First-principles data

the study of adsorption in BEEF-vdW (on RPBE's structures) run on GaFe4 (I4/m), (121) face finished: spread of the adsorption energy of COOH over BEEF-vdW's ensemble = 0.21 eV, spread of the adsorption energy of COOH less that of HCOO over BEEF-vdW's ensemble = 0.24 eV, spread of the adsorption energy of HCOO over BEEF-vdW's ensemble = 0.29 eV
the study of adsorption in BEEF-vdW (on RPBE's structures) run on Co2AlP (P4/mmm), (001) surface, slab: large finished: spread of the adsorption energy of COOH over BEEF-vdW's ensemble = 0.18 eV, spread of the adsorption energy of HCOO over BEEF-vdW's ensemble = 0.20 eV, spread of the adsorption energy of COOH less that of HCOO over BEEF-vdW's ensemble = 0.10 eV
the study of adsorption in BEEF-vdW (on RPBE's structures) run on Al3Co4Si (P4/mmm), (110) face finished: spread of the adsorption energy of COOH over BEEF-vdW's ensemble = 0.21 eV, spread of the adsorption energy of COOH less that of HCOO over BEEF-vdW's ensemble = 0.18 eV, spread of the adsorption energy of HCOO over BEEF-vdW's ensemble = 0.29 eV
the study of adsorption in BEEF-vdW (on RPBE's structures) run on AlCo2Si2 (P-3m1), (0001) face, slab: large finished: spread of the adsorption energy of COOH over BEEF-vdW's ensemble = 0.25 eV, spread of the adsorption energy of HCOO over BEEF-vdW's ensemble = 0.26 eV, spread of the adsorption energy of COOH less that of HCOO over BEEF-vdW's ensemble = 0.27 eV
the study of adsorption in BEEF-vdW (on RPBE's structures) run on NbSbS2 (R-3m), (0001) face, slab: large finished: spread of the adsorption energy of COOH over BEEF-vdW's ensemble = 0.30 eV, spread of the adsorption energy of HCOO over BEEF-vdW's ensemble = 0.36 eV, spread of the adsorption energy of COOH less that of HCOO over BEEF-vdW's ensemble = 0.12 eV
the study of adsorption in BEEF-vdW (on RPBE's structures) run on Au8Ni (I4/mmm), (301) face, slab: large finished: spread of the adsorption energy of COOH over BEEF-vdW's ensemble = 0.20 eV, spread of the adsorption energy of HCOO over BEEF-vdW's ensemble = 0.22 eV, spread of the adsorption energy of COOH less that of HCOO over BEEF-vdW's ensemble = 0.10 eV